- TiMn2Mg (space group P4/mmm, no. 123): PBEsol+SOC (remark: doubtful) DOS near EF (about ±0.2 eV) 0.898 states/eV per atom, highest spin magnetic moment among all atomic sites 2.246 μ_B, magnitude of the largest atomic orbital magnetic moment 0.015 μ_B
- C40 TiSi2 (space group P6222), +2% biaxial strain in the (10-10) plane: HISS DOS near EF (about ±0.2 eV) 0.294 states/eV per atom, strain energy per atom 14.54 meV/atom, ⟨σ∥⟩ (tension positive) 8.272 GPa
- CrCu2ZnN (space group P4/mmm), -3% biaxial strain in the (001) plane: DFT (PBEsol) DOS near EF (about ±0.2 eV) 0.506 states/eV per atom, DOS spin polarization near EF 35.54 %, highest spin magnetic moment among all atomic sites 1.285 μ_B, magnetocrystalline anisotropy per atom (positive favours an easy axis over an easy plane) -0.019 meV/atom, K_MCA (> 0 for an easy axis) -0.283 MJ/m³, orbital magnetic moment μL of the most magnetic species -0.009 μ_B
- Hf3Ta2Co2 (space group C2/m, no. 12), external pressure of 4 GPa: DFT (PBEsol) DOS near EF (about ±0.2 eV) 0.788 states/eV per atom
- ordered SnS0.5Se1.5 (space group P3m1, no. 156), lattice parameters set to W2SSe3 values: r2SCAN+rVV10 DOS near EF (about ±0.2 eV) 0.504 states/eV per atom
- Ca2NiN2 (space group C2/m, no. 12), uniaxial [010] strain of +1%, laterally clamped: vdW-DF3-opt1 DOS near EF (about ±0.2 eV) 0.363 states/eV per atom
- Cu2Al3 (space group P-3m1, no. 164), [1-100] axis strained uniaxially by +1.6%: r2SCAN meta-GGA DOS near EF (about ±0.2 eV) 0.224 states/eV per atom, strain energy per atom 1.540 meV/atom, uniaxial normal stress (compression negative) 2.206 GPa
- SrNiSn2Ge (space group I4mm, no. 107): HSE06 hybrid DFT DOS near EF (about ±0.2 eV) 0.251 states/eV per atom, Voigt–Reuss–Hill shear modulus 38.69 GPa, Hill-averaged Young's modulus 97.97 GPa, elastic tensor component C11 120.1 GPa, elastic tensor component C12 39.49 GPa, elastic tensor component C13 47.51 GPa